Task: estimate the MACE-MPA-0 (machine-learned potential) result for the gold gallium oxide AuGaO₂ in R3̄m.
Answer: polycrystalline shear modulus in the Voigt-Reuss-Hill approximation 48.45 GPa, isotropic Young's modulus in the Voigt–Reuss–Hill (VRH) scheme 129.5 GPa, elastic modulus C11 181.5 GPa, elastic modulus C12 80.76 GPa, elastic modulus C13 90.44 GPa and elastic modulus C33 359.9 GPa

Q: What does hybrid DFT (HSE06) give for the platinum indium silicide Pt₆InSi in P4/mmm?
A: The formation energy per atom is -0.51 eV atom⁻¹.